Computed values

Mg2Ir2Si (P4/mbm) by MACE-MPA-0 (machine-learned potential) -> bulk modulus K 134 GPa
Ga₃RuY₃Ge₂ (P31m, trigonal), neutral yttrium vacancy, supercell size: 27 atoms by mBEEF -> near-Fermi-level density of states (DOS, window half-width ≈ 0.4 eV) 0.398 states/eV per atom
PdRb₂F₃Br(110) (Amm2, orthorhombic), thickness t = 3.6 Å by vdW-DF-C09 (remark: doubtful: the cells may differ in a second way, such as a distortion that only some of them made, so their differences needn't come from the stated change) -> CBM depth below vacuum 3.02 eV
CdAgCsTe₂(100) (I4̄m2, tetragonal), thickness t = 6.8 Å by HSE -> calculated minimum direct band gap 1.452 eV